Formula & Symmetry & Case & Method & Remark & Result \\
\hline
Cl6 Cu2 Rh1 & P-1, triclinic & - & r2SCAN+rVV10 & - & E$_f$ -0.79 eV per atom \\
SrGa2Ge2O8 & P21/c & Al on Ge's site, site 4e at 0.06 0.08 0.74 & r2SCAN with HSE06 band edges & further charges may be stable & zero-phonon transition energy for electron capture by the q = 0 defect 3.10 eV; lattice relaxation energy for electron capture by the 0 charge state 1.27 eV; avg. phonon energy (e⁻ capture at q = 0) 60 meV; Huang–Rhys factor (lower bound) for electron capture in the 0 charge state 21.2; classical electron capture barrier ΔE$_b$ (initial charge 0) 0.66 eV; luminescence peak if a centre of charge 0 captures an electron radiatively 1.83 eV \\
o-HfO$_2$ & #29 & $\mathrm{Pd_{Hf}}$ & r2SCAN with HSE06 band edges & - & number of unpaired electrons in the -4 charge state 0.00 \\
In$_4$As$_3$P & #215 & neutral $\mathrm{V_{As}}$, As-rich & r2SCAN+rVV10 & - & formation energy before relaxation 2.84 eV \\
CaPd2F11 & I4/mcm & (100) surface, ending in F over 2 F and Pd & DFT-r2SCAN & The work function lies outside the usual range, so it may be wrong & work function φ 9.54 eV \\
Ti$_3$GeO$_8$ & #21 & $\mathrm{Ge_{i}}$ & r2SCAN with HSE06 band edges & further charges may be stable & spectral width of the emission at room temperature (h⁺ capture, initial q = +3) 0.66 eV \\
2H-SnS2 & P-3m1 & - & r2SCAN+rVV10 & - & volume per atom 23.1 Å³/atom \\
zinc-blende ZnTe & - & $\mathrm{Ti_{i}}$ migration, 1+ charge state, unpaired electrons: 3 & DFT-r2SCAN & this method missed its lab check & E$_{mig}$ for diffusion in three dimensions 1.41 eV \\